- YP5 (#11), (001) face, t_film = 15.5 Å: GAM electron work function 3.72 eV
- Y3Au2Ga (P4/mmm), (110) surface, 7.5 Å film: HISS electron work function 3.53 eV
- Y2CoAg (#123), (110) face, t_film = 4.7 Å: DFT-PBEsol electron work function 2.89 eV
- CaZnGe (#189), (10-10) face, t_film = 11.9 Å: HISS (remark: doubtful) electron work function 2.77 eV
- ScAgAs2 (#129), (101) face, t_film = 10.7 Å: HSEsol electron work function 3.37 eV
- Zr2VTe6 (#12), two-dimensional structure, 1L nanosheet: r2SCAN+D3(BJ) electron work function 5.33 eV
- TiMo (#59), (010) face, t_film = 4.7 Å: WC electron work function 3.01 eV
- TiVO4 (Pmma), (100) surface, 7.6 Å film: hybrid DFT (HSE06) (remark: doubtful: the run may have ended in a false, metastable or unconverged electronic or spin state) electron work function 5.55 eV
- Zr2Ta3Ge4 (P21/c), (010) surface, 13.9 Å film: hybrid DFT (HSE06) electron work function 3.60 eV
- Y3PtZn2 (#164), (11-20) face, t_film = 9.8 Å: DFT-PBEsol electron work function 3.47 eV
- MgLaRhGe2 (I-4m2), (100) surface, 6.2 Å film: hybrid DFT (HSE06) electron work function 3.65 eV
- TaGeSb, film, in (100) orientation,, ≈7-Å-thick layer with the outermost Ta substituted by V, indices in the ordered crystal's lattice basis: DFT-PBEsol electron work function 4.53 eV
- DySe, film, in (001) orientation,, thickness ≈ 12 Å, Y substituted for the outermost Dy: DFT-PBEsol electron work function 2.64 eV
- SiTe (#164), two-dimensional structure, 1L nanosheet: DFT (LDA) (remark: doubtful) electron work function 3.75 eV
- Ti2V4W3 (#164), (10-11) face, t_film = 10.2 Å: r2SCAN+D3(BJ) (remark: doubtful) electron work function 3.67 eV
- YScAg4 (#65), (100) face, t_film = 10.2 Å: r2SCAN+rVV10 electron work function 3.89 eV